Calculated properties

1. wurtzite InN (P63mc), Ta substituting for In, 1 in 18: MS0 computed gap between the highest occupied and lowest unoccupied levels 0.000 eV
2. Ge₇Si (Pm, No. 6), neutral germanium self-interstitial (Geᵢ), 64-atom cell: LDA computed gap between the highest occupied and lowest unoccupied levels 0.000 eV
3. Ga₅Al₃N₄P₄ (Pm, No. 6), neutral phosphorus vacancy (V_P) (site 4 of 4), 32-atom cell: TM computed gap between the highest occupied and lowest unoccupied levels 0.000 eV
4. spinel GeCu2O4 (I41/amd), Ga substituting for Ge, 1 in 4: PBEsol (remark: doubtful: it relaxed to a cell whose proportions differ from the given one's by over 8%) computed gap between the highest occupied and lowest unoccupied levels 0.000 eV
5. atokite (Pd₃Sn), gallium substituting for tin (Ga_Sn), 1 in 8: r2SCAN computed gap between the highest occupied and lowest unoccupied levels 0.000 eV
6. Sn₃Ge₁₃ (Cm, No. 8), neutral tin vacancy (V_Sn) (site 2 of 3), 32-atom cell: r2SCAN computed gap between the highest occupied and lowest unoccupied levels 0.000 eV
7. Cd₂Hg₃STe₄ (Cm, No. 8), neutral mercury vacancy (V_Hg) (site 3 of 3), 30-atom cell: WC computed gap between the highest occupied and lowest unoccupied levels 0.000 eV
8. hexagonal LiO (P63/mmc), Mg substituting for Li (site 2 of 2), 1 in 16: r2SCAN computed gap between the highest occupied and lowest unoccupied levels 0.000 eV
9. In₂Ga₅P₃Sb₄ (R3m, No. 160), germanium substituting for antimony (Ge_Sb) (site 1 of 4), 8.33% Ge: HSE06 computed gap between the highest occupied and lowest unoccupied levels 0.000 eV
10. Ag₃VSe₄ (Pmn2₁, No. 31), molybdenum substituting for vanadium (Mo_V), 1 in 4: HSE06 computed gap between the highest occupied and lowest unoccupied levels 0.499 eV, total spin moment ms of the cell 1 Bohr magnetons, highest spin magnetic moment among all atomic sites 0.730 Bohr magnetons
11. alpha-bismuth iron oxide, vanadium substituting for bismuth, 1 in 8: HSE06 computed gap between the highest occupied and lowest unoccupied levels 2.699 eV, total spin moment ms of the cell 2 Bohr magnetons, highest spin magnetic moment among all atomic sites 4.120 Bohr magnetons
12. barium silicide (P4₃32, No. 212), cadmium substituting for silicon (Cd_Si), 6.25% Cd: HSE06 computed gap between the highest occupied and lowest unoccupied levels 0.172 eV